First-principles data

Calculations on SrVFeO₄ (Cm) with PBE+U yield a volume per atom of 15.1 Å3/atom. With PET-OMat-S (machine-learned potential), we obtain for TiNiSi₄ (F222) a lowest zone-centre optic mode frequency (negative when imaginary) of 70.67 cm⁻¹. Calculations on Ti₂Rh₃Co₃ (P4̄m2) ((001) plane strained biaxially by +0.5%) with CHGNet 0.3.0 (machine-learned potential) yield a volume per atom of 13.2 Å3/atom. With PET-OMAD-S (machine-learned potential), we obtain for SrPbSe₂ (R3̄m) a volume per atom of 29.3 Å3/atom.